Simulation summary

Task: estimate the GGA-PBEsol result for ordered Mg₀.₈₇₅Zn₀.₁₂₅O (#166) (remark: without LO-TO splitting).
Answer: highest optical phonon frequency at Γ 685 cm-1